Co6Al7Ga (space group No. 6) by r2SCAN+rVV10 (remark: doubtful: it includes the strain energy of another functional's geometry) → excess enthalpy over a mechanical mixture of R-3m Co3Ga4 and R-3m Co3Al4 -5.734 meV atom⁻¹